According to DFT (r2SCAN), CuV2O5 [Pmmn] has a largest local moment of 0.38 Bohr magnetons, a μ_0M_s of 0.00 T and a min(E_non-FM) − EFM of -11 meV per magnetic atom.